Simulation summary

Compound & Functional & Remark & Result \\
\hline
isolated W adatom on one Mo layer pseudomorphic with Ta(110) & r²SCAN+rVV10 & the added element's arrangement is assumed & distance to the nearest Mo atom (at its lowest site) 2.35 Å; height above the clean surface's outermost atom (at its lowest site) 1.69 Å; Bader charge (at its lowest site) -0.26 e; magnitude of its Hirshfeld spin moment (at its lowest site) 0.00 μB \\
single Co adatom on Mo(110) with Ta in a quarter of its top layer & r²SCAN+rVV10 & functionals disagree on its spin; the added element's arrangement is assumed & distance to the nearest Mo atom (at the easiest hop's saddle) 2.38 Å; height above the clean surface's outermost atom (at the easiest hop's saddle) 1.94 Å; Bader charge (at the easiest hop's saddle) -0.20 e; magnitude of its Hirshfeld spin moment (at the easiest hop's saddle) 2.00 μB \\
a single N adatom on monolayer MoTe2 & r²SCAN+rVV10 & the saddle lies beneath the surface & distance to the nearest Mo atom (at the easiest hop's saddle) 1.74 Å; height above the clean surface's outermost atom (at the easiest hop's saddle) -1.80 Å; Bader charge (at the easiest hop's saddle) -1.10 e; magnitude of its Hirshfeld spin moment (at the easiest hop's saddle) 0.06 μB \\
single Pd atom adsorbed on the pristine β-Mo2N(001) surface & rev-vdW-DF2 & - & distance to the nearest Mo atom (at its lowest site) 2.72 Å; height above the clean surface's outermost atom (at its lowest site) 1.50 Å; Bader charge (at its lowest site) -0.51 e; magnitude of its Hirshfeld spin moment (at its lowest site) 0.00 μB \\